Calculated properties

Crystal; Space group; Method; Reflectivity (450 nm) [%]; Reflectivity (550 nm) [%]; Reflectivity (633 nm) [%]; Reflectivity (650 nm) [%]
MgAg4In; C2/m; DFT (r2SCAN); 69; 66; 74; 76
HfNbC2; P4/mmm; DFT (r2SCAN); 39; 33; 30; 31
Y5RuPd4; P4/mmm; DFT (r2SCAN); 39; 49; 58; 60
FeRhPd; I4mm; DFT (r2SCAN); 63; 67; 68; 68
HfNiCuAl; F-43m; DFT (r2SCAN); 35; 42; 46; 49
Hf4NbC5; R-3m; DFT (r2SCAN); 38; 41; 43; 43
Cu2Au4Zn; I4/mmm; DFT (r2SCAN); 59; 68; 77; 79
ScAg2Zn2; Cm; DFT (r2SCAN); 42; 54; 59; 59
TiIrP; P21/m; DFT (r2SCAN); 50; 53; 54; 54
Pd3Au3Zn2; P-62m; DFT (r2SCAN); 54; 56; 57; 57
Pd8Ga2Si; C2/m; DFT (r2SCAN); 50; 57; 59; 59
Ti2FeNi; P4/mmm; DFT (r2SCAN); 49; 48; 50; 49
Ag4TeS; C2/c; DFT (r2SCAN); 30; 33; 34; 34
CaAu3Si; P4/nmm; DFT (r2SCAN); 54; 56; 63; 64
YMgAl4; Immm; DFT (r2SCAN); 65; 64; 66; 65
Sc5ZrRu6; Immm; DFT (r2SCAN); 40; 44; 38; 36